Simulation summary

a parallel bilayer of MoS2 in AbA BcB stacking, sites lettered from the bottom, anions in capitals, in an applied vertical field D/ε0, positive upward, atoms held fixed by r²SCAN+rVV10 (remark: not checked against measurements) -> computed band gap at -2 V/nm 1.236 eV, computed band gap at -1 V/nm 1.296 eV, computed band gap at -0.4 V/nm 1.322 eV, computed band gap at 0 V/nm 1.300 eV, computed band gap at 0.4 V/nm 1.276 eV, computed band gap at 1 V/nm 1.239 eV